DFT results

Q: What does PET-OMat-S (machine-learned potential) give for ordered ZnS0.5Te0.375Se0.125 [#156]?
A: The E_form is -0.61 eV per atom.

Q: What does r2SCAN give for kieserite-type MgH2SeO5?
A: The E_form is -1.42 eV per atom.
Experimentally, MgH2SeO5 (phase not stated) has a formation enthalpy of -1298.2 kJ/mol (powder, 298.15 K, solution calorimetry).

Task: estimate the PBE result for ZrFeSi2 [#71].
Answer: E_form -0.71 eV per atom

Q: What does PBE+U give for TbMn4Co3O12 [#204]?
A: The E_form is -1.95 eV per atom.

Q: What does PBEsol give for CuZnO2 [#115] (remark: doubtful: it includes the strain energy of another functional's geometry)?
A: The E_form is -0.87 eV per atom.

Task: estimate the MACE-MPA-0+D3(BJ) (machine-learned potential) result for Sr2ScNbO6 [#25].
Answer: E_form -3.26 eV per atom

Q: What does PBEsol give for La2TeO6 [#148]?
A: The E_form is -2.54 eV per atom.

Task: estimate the PBE result for ordered Cd0.2Zn0.8Te [#119].
Answer: E_form -0.37 eV per atom

Q: What does LDA give for ReSeTe [#156] (remark: doubtful: it includes the strain energy of another functional's geometry)?
A: The E_form is 0.05 eV per atom.

Q: What does vdW-DF give for NbWHf2O8 [Pm]?
A: The E_form is -2.97 eV per atom.

Q: What does PBE give for Sr3Rh2S7 [#139] (remark: doubtful: it includes the strain energy of another functional's geometry)?
A: The E_form is -1.01 eV per atom.

Q: What does RPBE give for AuZn2SbO4 [#10]?
A: The E_form is -0.66 eV per atom.

Q: What does vdW-DF2 give for Ir4ZnAlB4 [#12] (remark: doubtful: it includes the strain energy of another functional's geometry)?
A: The E_form is -0.25 eV per atom.

Q: What does PBEsol give for ordered Ge0.75Si0.25 [#186]?
A: The E_form is 0.02 eV per atom.

Task: estimate the SevenNet-l3i5 (machine-learned potential) result for Co9Al2Ge [#164].
Answer: E_form -0.19 eV per atom

Task: estimate the MACE-MPA-0 (machine-learned potential) result for RbOs2C6 [#227].
Answer: E_form 1.71 eV per atom

Q: What does r2SCAN give for Sr2HfPbO6 [#25] (remark: doubtful: it includes the strain energy of another functional's geometry)?
A: The E_form is -2.78 eV per atom.

Task: estimate the PET-OMAD-S+D3(BJ) (machine-learned potential) result for PbSiP2 [#156].
Answer: E_form 0.11 eV per atom

Q: What does PBE give for Ni3GaSn [R-3m]?
A: The E_form is -0.29 eV per atom.

Task: estimate the TPSS result for CaZn2P2 [#164] (remark: doubtful: it includes the strain energy of another functional's geometry).
Answer: E_form -0.71 eV per atom

Q: What does PBE give for Mg4MnO5 [#166]?
A: The E_form is -2.43 eV per atom.

Q: What does PET-OMat-S (machine-learned potential) give for AlTa5C6 [P-3m1]?
A: The E_form is -0.48 eV per atom.

Q: What does PBE give for PdAuSn8 [#21]?
A: The E_form is -0.12 eV per atom.

Q: What does PET-MAD-S 1.6 (machine-learned potential) give for GaAlN2 [Cm]?
A: The E_form is -1.16 eV per atom.